Q: What does HSE06 give for a missing O atom with added H near the Al2O3-on-In-terminated-InP(001) interface (0.1 Å into the amorphous Al2O3 from interface 1, the upper cation-terminated (001) face of InP against Al2O3) (remark: one site in one model; this method missed its lab check)?
A: The A_iso(115In) of the atom with the highest spin population, q = 0 is 5922.8 MHz.